Computed values

Compound & Space group & Case & Theory & Remark & VBM depth below vacuum [eV] \\
\hline
(010) Ba2 O6 Sr1 W1 surface & C2/m & slab thickness = 12.0 Å & r2SCAN & - & 5.04 \\
(11$\bar{2}$0) ordered In$_{0.6}$Al$_{0.4}$P$_{0.2}$Sb$_{0.8}$ surface & R3m & slab thickness = 8.8 Å & HSE06 & - & 5.21 \\
(010) S4 Sn1 Ti1 surface & P2$_{1}$/c & slab thickness = 9.2 Å & PBEsol & - & 5.27 \\
Cl2 Hg1 O2 Pb2 & C2/m & two-dimensional crystal, number of layers: 1 & rev-vdW-DF2 & - & 6.28 \\
(001) ordered Ga$_{0.2}$Al$_{0.8}$N surface & Immm & slab thickness = 14.4 Å & PBEsol & - & 4.58 \\
lead iodide (PbI$_{2}$) & - & tin at the lead position (SnPb) in a sheet, site fraction 1/12 & HSE06 & - & 6.63 \\
Mg3SeTe2 & Cc & (010) surface, 20.0 Å film & HSEsol & - & 6.33 \\
SrPtO3 & R-3 & (10-11) surface, 9.2 Å film & HISS & - & 6.26 \\
CoC4N2H4Cl2 & - & neutral C vacancy in a sheet, 26-atom cell & HSEsol & doubtful & 6.21 \\
K4OBr2 & I4/mmm & (100) surface, 12.8 Å film & PBEsol & - & 2.60 \\
(001) B-tantalum pentoxide surface & C2/c & slab thickness = 5.4 Å & HSE06 & - & 8.62 \\
(110) Al1 As3 In2 surface & C222$_{1}$ & slab thickness = 11.3 Å & HISS & - & 5.14 \\
(11$\bar{2}$0) Na2 O6 Te1 Ti1 surface & R$\bar{3}$ & slab thickness = 8.1 Å & PBEsol & - & 6.72 \\
(010) Ga3 N1 P1 Sb1 surface & Cm & slab thickness = 7.5 Å & r2SCAN+SOC & - & 5.29 \\
CuGeO3 & C2/m & sheet, 1 layer & rVV10 & not the ground state & 6.64 \\
Al2 Mg1 Se4 & R$\bar{3}$m & two-dimensional crystal, number of layers: 1 & HSE03+SOC & - & 5.21 \\
(110) half-Heusler NbCoGe surface & - & slab thickness = 18.0 Å & PBEsol & - & 4.31 \\
(11$\bar{2}$0) Ag1 F6 K1 surface & R$\bar{3}$m & slab thickness = 3.8 Å & LDA & - & 9.41 \\
In2 Sb4 Te9 & Cm & two-dimensional crystal, 2-layer-thick film & HLE17 & doubtful & 6.39 \\
(11$\bar{2}$0) ordered In$_{0.25}$Al$_{0.75}$P$_{0.5}$Sb$_{0.5}$ surface & R3m & slab thickness = 10.5 Å & N12-SX & - & 5.25 \\
ordered Hf$_{0.5}$Zr$_{0.5}$S$_{0.5}$Se$_{1.5}$ & Cm & two-dimensional crystal, 2-layer-thick film & SCAN & - & 6.03 \\
(11$\bar{2}$0) ordered In$_{0.25}$Al$_{0.75}$P$_{0.75}$Sb$_{0.25}$ surface & R3m & slab thickness = 8.1 Å & HSEsol & - & 5.59 \\
(010) F1 O3 Se1 Y1 surface & P2$_{1}$/m & slab thickness = 14.0 Å & r2SCAN & - & 6.94 \\
silver orthotellurate (Ag$_{6}$TeO$_{6}$) & R$\bar{3}$ & (11$\bar{2}$0) surface plane, slab thickness = 10.3 Å & PBEsol & - & 5.14 \\